With RPBE ΔSCF on r²SCAN+rVV10 geometries, we obtain for a surface Mo atom (bonded to O and 10 Mo, and to O of the adsorbate; 1.1 Å below the adsorbate-free surface's top heavy atom) beside reacted BuPO3H2 (split into C4H10O3P (on Mo) and H (on O)) on Mo(110) surface with a 1/2 ML (2×1) oxygen overlayer in threefold sites (0.55 nm⁻² coverage) (remark: its lab check passed, but had no case like this; other products may be lower) a Mo 3d5/2 core-level binding energy relative to EF (calibrated against one experimental peak) of 228.19 eV and a binding energy offset of the molybdenum 3d5/2 photoemission peak from the substrate's own peak of 0.29 eV.